The reaction Ru(EtCp)* + H2 → RuH* + EtCpH on amorphous Si3N4 with 4.3 NH2 and 4.3 NH per nm², carrying the product of N-H* + Ru(EtCp)2 → N-Ru(EtCp)* + EtCpH (cell footprint 1.16 nm²) was studied in ωB97M-V//r2SCAN+rVV10 (remark: not checked against measurements; its edge-sharing tetrahedra may be unusually reactive; one patch of a glass that a learned potential made; the precursor's own reaction is doubtful; the slab has a lower form), where its activation energy from the adsorbed state equals 1.00 eV, its transition-state energy referenced to the reactants at infinite separation equals 0.86 eV, its ΔE_rxn (separated reactants → separated products) equals 3.14 eV and its ΔE, separated reactants → separated products, annealed surface equals 2.52 eV. The reaction HfCp(OMe)3 → Hf(C5H5)(OMe)2* + OMe* (HfCp(OMe)3 = (cyclopentadienyl)trimethoxohafnium) on amorphous HfO2 with 6.7 OH per 100 Å² of surface (cell footprint 1.19 nm²) was studied in r2SCAN+rVV10 (remark: this method missed its lab check on barriers; a lower path may exist; one patch of a glass that a learned potential made), where its activation energy from the adsorbed state equals 1.34 eV and its transition-state energy referenced to the reactants at infinite separation equals -1.56 eV.